DFT results

With r2SCAN+rVV10 with HSE06 band edges, we obtain for a lithium substitutional on cadmium (LiCd) in hexagonal CdS (in the growth limit that most favours this defect) (remark: further charges may be stable) a defect formation energy at the valence band maximum (q = +1) of 1.05 eV and a defect formation energy at the valence band maximum (q = -1) of 1.51 eV.

With r2SCAN+rVV10 with HSE06 band edges, we obtain for interstitial iodine (I_i) in cubic I1 K3 O1 (space group Pm-3m) a luminescence band width at 300 K for capture of an electron by the defect with charge 0 of 0.41 eV.

Calculations on orthorhombic In6 Ir1 Sr1(011) surface (space group Pmma) (top layer In, then In and SrIn2) with r²SCAN yield a Δz of surface In (positive away from the slab center) of 0.00 Å.

With r²SCAN, we obtain for tetragonal Be1 P2(101) surface (space group P41212) (top layer BeP, then P) a directionally averaged tensile surface stress of 1.2 N/m.

With r2SCAN+rVV10 with HSE06 band edges, we obtain for interstitial oxygen (O_i) in orthorhombic O5 V2 (space group Pnma) a (4+/2+) thermodynamic transition level above the valence band edge of 0.35 eV, a (4+/2+) thermodynamic transition level below the conduction band edge of 3.21 eV, a (2+/0) thermodynamic transition level above the valence band edge of 2.24 eV, a (2+/0) thermodynamic transition level below the conduction band edge of 1.32 eV, a (0/2−) thermodynamic transition level above the valence band edge of 3.53 eV and a (0/2−) thermodynamic transition level below the conduction band edge of 0.04 eV.

With r2SCAN with HSE06 band edges, we obtain for interstitial zirconium (Zr_i) in tetragonal ordered Hf0.25Zr0.75O2 (space group I-42m) (in the growth limit that most favours this defect) (remark: further charges may be stable) a defect formation energy at the valence band maximum (q = +4) of -11.82 eV, a defect formation energy at the valence band maximum (q = +3) of -8.16 eV, a defect formation energy at the valence band maximum (q = +2) of -4.57 eV, a defect formation energy at the valence band maximum (q = +1) of -0.50 eV and a defect formation energy at the valence band maximum (q = 0) of 3.74 eV.

With r²SCAN, we obtain for MoSi2-type FeAl2(001) surface (top layer Al, then Fe) a surface energy γ of 1.60 J m-2.

With r2SCAN+rVV10 with HSE06 band edges, we obtain for an oxygen substitutional on arsenic (OAs) in cubic ordered GaSb0.75As0.25 (space group P-43m) a (1+/0) thermodynamic transition level above the valence band edge of 0.23 eV, a (1+/0) thermodynamic transition level below the conduction band edge of 0.24 eV, a (0/1−) thermodynamic transition level above the valence band edge of 0.30 eV and a (0/1−) thermodynamic transition level below the conduction band edge of 0.17 eV.

Calculations on a neutral O vacancy in BaSrTi2O6 (space group P4/mmm) (site 1d at 0.5 0.5 0.5, O-rich) with r²SCAN yield a formation energy before relaxation of 6.31 eV and a total moment difference (final − initial) of 0.0 μ_B.

Calculations on Mg vacancy in Mg2SnSiAs4 (space group I-4) (site 2c at 0 0.5 0.25, in the growth that favours it most) with r2SCAN+rVV10 with HSE06 band edges (remark: further charges may be stable) yield a defect formation energy at the valence band maximum (q = +2) of 1.47 eV, a defect formation energy at the valence band maximum (q = +1) of 2.09 eV, a defect formation energy at the valence band maximum (q = 0) of 2.65 eV, a defect formation energy at the valence band maximum (q = -1) of 2.91 eV and a defect formation energy at the valence band maximum (q = -2) of 3.53 eV.

Calculations on tetragonal Ge1 Ti1 Y1(001) surface (space group P4/nmm) (top layer Y, then Ge) with r²SCAN yield a directionally averaged tensile surface stress of 1.4 N/m.

Calculations on a calcium-on-indium antisite defect (CaIn) in orthorhombic Ca1 In2 S4 (space group Cccm) with r2SCAN with HSE06 band edges yield a (1+/0) thermodynamic transition level above the valence band edge of 0.69 eV, a (1+/0) thermodynamic transition level below the conduction band edge of 2.41 eV, a (0/1−) thermodynamic transition level above the valence band edge of 0.78 eV and a (0/1−) thermodynamic transition level below the conduction band edge of 2.33 eV.

Calculations on monoclinic Cu2 Hf1 Te3 (space group P21/m) with r2SCAN+rVV10 yield an E_vac − E_CBM (monolayer) of 4.20 eV, a layer thickness between outermost atomic planes of 3.78 Å, a single-layer strain on separation from the parent crystal of 0.0 %, a bulk layer spacing d of 6.89 Å and a min. interlayer contact length of 3.98 Å.

Calculations on a gallium-site vacancy (VGa) in chalcopyrite CuGaSe2 (in the growth limit that most favours this defect) with r2SCAN with HSE06 band edges (remark: further charges may be stable) yield a defect formation energy at the valence band maximum (q = 0) of 2.49 eV, a defect formation energy at the valence band maximum (q = -1) of 2.52 eV, a defect formation energy at the valence band maximum (q = -2) of 2.85 eV and a defect formation energy at the valence band maximum (q = -3) of 3.48 eV.

With r2SCAN+rVV10 with HSE06 band edges, we obtain for a phosphorus substitutional on selenium (PSe) in monoclinic Ge2 Se5 Sr2 (space group P21/c) (Wyckoff position 4e (0.1, 0.09, 0.94), at the chemical potential limit most favorable to the defect) a formation energy (EF = Eg/2) of 0.87 eV.

Calculations on monoclinic Cl6 Mg2 V1 (space group C2/m) with r2SCAN+U+rVV10 yield an exfoliation energy of 11.9 meV/Å^2, an E_exf per atom of 45 meV per atom, a single-layer ionization energy (IE) of 6.21 eV, an E_vac − E_CBM (monolayer) of 2.69 eV and a layer thickness between outermost atomic planes of 2.76 Å.

With r2SCAN with HSE06 band edges, we obtain for an aluminum substitutional on silicon (AlSi) in monoclinic Cu2 Hg1 S2 Si1 Te2 (space group C2) (in the growth limit that most favours this defect) a defect formation energy at the valence band maximum (q = 0) of 1.01 eV and a defect formation energy at the valence band maximum (q = -1) of 1.04 eV.

Calculations on an iodine substitutional on tellurium (ITe) in rhombohedral Ge1 Rh1 Te3 (space group R-3) with HSE06 yield a (1+/0) thermodynamic transition level above the valence band edge of 0.58 eV and a (1+/0) thermodynamic transition level below the conduction band edge of 0.01 eV.

Calculations on monoclinic ordered SiSe0.5S1.5 (space group Cm) with r2SCAN+rVV10 yield a minimum Si–S interatomic distance of 2.14 Å and a minimum Si–Se interatomic distance of 2.27 Å.

Calculations on a silver-on-barium antisite defect (AgBa) in monoclinic Ag1 Ba1 Sc1 Se3 (space group P21/m) with HSE06 yield a (0/1−) thermodynamic transition level above the valence band edge of 0.03 eV and a (0/1−) thermodynamic transition level below the conduction band edge of 1.39 eV.

Calculations on cubic B1 La2 Rh6(100) surface (space group Fm-3m) (top layer half a plane of La2Rh2, then Rh4B) with r²SCAN yield a Δz of surface Rh (positive away from the slab center) of -0.52 Å and a Δz of surface La (positive away from the slab center) of -0.24 Å.

With r²SCAN, we obtain for a dilute oxygen substitutional on carbon (OC) in β-Mn-type Mo3Al2C (remark: with a chemical potential of -0.12 eV for the replaced atom) a ΔH_sol (elemental solute reference) of -1.67 eV.

With r2SCAN+U, we obtain for monoclinic Mg1 Mn1 O6 Si2(010) surface (space group C2/c) (top layer MgO2, then MnO2, from the bulk band edges) an E_vac − E_CBM of 2.84 eV.

With r²SCAN, we obtain for orthorhombic Mn1 O6 Pt3 (space group Cmmm) a minimum Pt–O interatomic distance of 1.98 Å and a minimum Mn–O interatomic distance of 2.20 Å.